{"formula": "wurtzite GaAs", "sg": "P63mc", "xc": "r²SCAN, without spin-orbit coupling, over all directions", "conduction-band effective mass [m_0]": 0.06, "measured": "GaAs (cubic, F-43m): electron mass 0.067 m_e (300 K)"}
{"formula": "monoclinic Hf5C4N", "sg": "C2/m", "xc": "DFT-r2SCAN", "atomic volume [Å3/atom]": 12.3}
{"formula": "TiVN", "sg": "P4/nmm", "xc": "DFT-r2SCAN", "electrical resistivity due to phonon scattering at 300 K in the direction of highest conductivity, calculated with r²SCAN [μΩ cm]": 14.09, "resistivity anisotropy ρ_max/ρ_min (r2SCAN)": 1.54, "electrical resistivity due to phonon scattering at 77 K, calculated with Ziman's formula and the r2SCAN functional [μΩ cm]": 0.97, "r2SCAN phonon-limited TCR at 300 K [% per K]": 0.452, "Drude relaxation time at 300 K (r2SCAN) [fs]": 13.2, "intraband plasma energy at the r2SCAN level [eV]": 4.81}
{"formula": "trigonal Na2SO3", "sg": "P-3", "xc": "DFT-r2SCAN", "elastic shear modulus [GPa]": 23, "modulus of elasticity [GPa]": 60}
{"formula": "Pd6Ag3Ge", "sg": "P21/m", "xc": "DFT-r2SCAN", "elastic shear modulus [GPa]": 38, "modulus of elasticity [GPa]": 104}
{"formula": "monoclinic Sc2GeSe4", "sg": "C2/m", "xc": "r²SCAN+rVV10", "atomic volume [Å3/atom]": 24.1}
{"formula": "monoclinic Ni3PdSi4", "sg": "P2_1/m", "xc": "DFT-r2SCAN", "ΔEf [eV/atom]": -0.46}
{"formula": "Ho5Pt2Te2", "sg": "Cmcm", "case": "temperature: 300", "xc": "Boltzmann equation in r²SCAN", "remark": "without scattering by electrons; metallic, and in good metals electrons carry most of the heat; the lattice part leaves out scattering by electrons, so may be too high", "lattice thermal conductivity (κxx + κyy + κzz)/3 at 300 K (r2SCAN, BTE) [W/(m·K)]": 0.50, "κ_lat along the lowest-conductivity axis (T = 300 K, BTE, r²SCAN) [W/(m·K)]": 0.41, "κL anisotropy (max/min) at 300 K from the r²SCAN phonon BTE": 1.51}